DFT results

formula & space group & functional & H–O nearest-neighbor distance [Å] & P–O nearest-neighbor distance [Å] & Co–O nearest-neighbor distance [Å] & Na–O nearest-neighbor distance [Å] \\
\hline
NaCoHP2O7 & P1 & r2SCAN+U & 1.05 & 1.50 & 2.05 & 2.34 \\